Calculated properties

Ir(111)-(2×2) with 0.25 ML of O in fcc sites, O atom (bonded to C; one of 4 alike) of intact adsorbed Mo(CO)6, adsorbed at a surface density of 0.98 × 10¹⁴ per cm² / RPBE ΔSCF on r²SCAN+rVV10 geometries (remark: not checked against measurements; partly dissociated, with a bond stretched by over 18%; at best metastable, as a reacted form is lower; a bond of the surface opens) / shift in oxygen 1s binding energy, referred to the vacuum level by adding the adsorbate-free surface's work function, from that of oxygen bonded to carbon in molybdenum hexacarbonyl vapor -1.63 eV